Computed values

AgAu$_4$Mg$_2$ [I4/mmm] by HSE06 (remark: without LO-TO splitting) => highest-frequency Γ mode without LO–TO splitting 245 cm^-1
CuMgNiY [F-43m] by PBEsol => Debye temperature from elastic constants 290.7 K
MgCa2F6 [P-31m], -3% uniaxial strain along [0001] by PET-OMat-S (machine-learned potential) => volume 14 Å3/atom
YAgAs [P-6m2] by optB88-vdW => volume 22 Å3/atom